DFT results

Crystal, Space group, System, Method, Result
RbYS2, R-3m, -, DFT (r2SCAN), calculated smallest direct gap 3.383 eV
HfW2Si2C5, R3m, -, DFT (r2SCAN), density 8.841 g/cm³; mean distance to the nearest neighbour 1.960 Å; lattice constant a 3.198 Å; lattice constant c 42.13 Å; mean distance from the W site to its 4 nearest neighbours 2.049 Å
zinc fluosilicate, "R-3, no. 148", -, DFT (r2SCAN), calculated band gap 6.9 eV
CaMo2O4, "I41/amd, no. 141", uniaxial strain ε = +1.2% along [100], r2SCANh, net magnetic moment 0.0 μB/atom